{"formula": "Zr4Al3C6", "sg": "P63/mmc", "case": "at 10 GPa", "xc": "vdW-DF-C09", "DOS near EF (about ±0.4 eV) [states/eV per atom]": 0.095}
{"formula": "AgI", "sg": "Pm-3m", "xc": "DFT-PBEsol", "remark": "doubtful", "DOS near EF (about ±0.2 eV) [states/eV per atom]": 0.121}